First-principles data

Cs$_{2}$Ag$_{2}$ZrTe$_{4}$ (P4$_{2}$/mcm, no. 132) (temperature: 300) was studied in Boltzmann equation in PET-MAD, on a structure that the potential relaxed and DFT didn't, where its share of the lattice thermal conductivity that is tunnelling between modes at 300 K by the Boltzmann equation in a learned potential equals 10.53 %, its share of the heat-carrying phonons' scattering that is by four-phonon collisions at 300 K by the Boltzmann equation in a learned potential equals 17.2 %, its free path beyond which half of the heat is carried at 300 K by the Boltzmann equation in a learned potential equals 15.6 nm, its lattice thermal conductivity along a at 300 K by the Boltzmann equation in a learned potential equals 0.69 W/(m K), its lattice thermal conductivity along b at 300 K by the Boltzmann equation in a learned potential equals 0.69 W/(m K) and its lattice thermal conductivity along c at 300 K by the Boltzmann equation in a learned potential equals 0.45 W/(m K).
Within r2SCAN, CsTa3O8 (R-3c) (temperature: 300) is found to have a lattice thermal conductivity in its best direction at 300 K by the Boltzmann equation in r2SCAN of 3.46 W/(m K), a mean lattice thermal conductivity with one isotope of each element at 300 K by the Boltzmann equation in r2SCAN of 2.33 W/(m K), a share of the heat-carrying phonons' scattering that is by four-phonon collisions at 300 K by the Boltzmann equation in r2SCAN of 8.8 %, a free path beyond which half of the heat is carried at 300 K by the Boltzmann equation in r2SCAN of 50.0 nm, a lattice thermal conductivity along a at 300 K by the Boltzmann equation in r2SCAN of 1.77 W/(m K) and a lattice thermal conductivity along b at 300 K by the Boltzmann equation in r2SCAN of 1.77 W/(m K).
Within HSE06, Cs3In2Sb3 (Cmcm) is found to have a calculated least direct gap of 1.10 eV and a calculated band gap with spin-orbit coupling of 0.82 eV.
The (010) surface plane of InGe$_{2}$P (Cm, no. 8) was studied in r2SCAN+rVV10, where its surface energy equals 0.93 J/m².
Within r2SCAN, Nb$_{8}$InSb (P4/m, no. 83) is found to have a formation energy of -0.06 eV per atom.
Within r2SCAN, Mg3ZnO4 (Pm-3m) (remark: without LO-TO splitting) is found to have a highest zone-center phonon frequency of 534 cm⁻¹.
Within r2SCAN, Cd2GeSiP4 (I-4) is found to have a formation energy of -0.23 eV per atom.
NiRh$_{3}$Si$_{8}$ (Pm$\bar{3}$m, no. 221) was studied in r2SCAN, where its net magnetic moment equals 0.00 μB per atom.
The (101) surface plane of HoScGa (Pnma, no. 62) was studied in r2SCAN, where its work function equals 3.26 eV.
BP (boron phosphide) (P6$_{3}$mc, no. 186) (temperature: 300) was studied in r2SCAN+rVV10, where its lattice thermal conductivity along c at 300 K by the Boltzmann equation in r2SCAN equals 310.52 W/(m K). In experiments on BP (F-43m), the thermal conductivity is 490 W/(m K).
Na3(CN2)(N3) (Cm) was studied in r2SCAN, where its formation energy equals -0.30 eV per atom.
The (0001) surface plane of Ca$_{2}$Y$_{6}$SbSe$_{7}$ (P6$_{3}$/mmc, no. 194) was studied in r2SCAN, where its surface energy equals 0.92 J/m².
Within r2SCAN, Cs$_{2}$SmReN$_{4}$ (Pc, no. 7) (remark: 4f moments left out) is found to have a net magnetic moment of 0.00 μB per atom.
Within r2SCAN, LiAg$_{2}$SbSeS$_{3}$ (P2$_{1}$/c, no. 14) is found to have a bulk modulus of 27 GPa.
Within r2SCAN+rVV10, Hg2AsP3 (Pc) is found to have a formation energy of 0.03 eV per atom.
CuRuSe$_{4}$ (P2$_{1}$/c, no. 14) was studied in r2SCAN, where its net magnetic moment equals 0.00 μB per atom.
Within r2SCAN, Au$_{2}$Cd$_{3}$ (Cmcm, no. 63) is found to have a density of 12.70 g/cm³, an energy above competing phases of 34 meV/atom, a cohesive energy of 2.19 eV/atom and a states at Fermi level of 0.26 per eV per atom.
SiS (silicon monosulfide) (Pmma, no. 51) was studied in HSE06, where its calculated least direct gap equals 0.96 eV.
Within r2SCAN, Mo$_{3}$O$_{7}$F$_{2}$ (C2, no. 5) is found to have a net magnetic moment of 0.00 μB per atom.
Ag$_{2}$CuO$_{4}$ (P2$_{1}$/c, no. 14) was studied in r2SCANh, where its density equals 6.88 g/cm³ and its energy above competing phases equals 146 meV/atom.
Zr$_{4}$Ni$_{4}$GaGe$_{2}$As (R3m, no. 160) was studied in r2SCAN, where its volume equals 16.8 Å³ per atom.
Within HSE06, scheelite strontium tungstate (temperature: 300) is found to have a lattice thermal conductivity along c at 300 K by the Boltzmann equation in HSE06 of 2.55 W/(m K). In the lab, SrWO4 (I41/a) shows a thermal conductivity of 2.948 W/(m K) (scheelite, along c).
Within r2SCAN, Li3CaY12O12N4 (Im-3m) is found to have a shear modulus of 103 GPa and a Young's modulus of 253 GPa.
Within r2SCAN+rVV10, Ag$_{2}$ZnGa (Pmm2, no. 25) is found to have a shear modulus of 29 GPa and a Young's modulus of 80 GPa.